Calculated properties

compound	system	functional	remark	result
CH₂ adsorbed on Ru(0001) with a precoverage of 6.9 CH₃ nm⁻²	1.02 nm² cell	r²SCAN+rVV10//rev-vdW-DF2	the same calculation in rev-vdW-DF2 missed its lab check on clean surfaces	formation energy relative to CH₄(g) and H₂(g) 1.07 eV; change in E_ads with respect to the pristine surface (positive = less strongly bound) 0.70 eV
CHCC* on Co/Si-terminated CoSi(100)	-	RPBE//rev-vdW-DF2	the same calculation in rev-vdW-DF2 missed its lab check	formation energy relative to CH₄(g) and H₂(g) 5.70 eV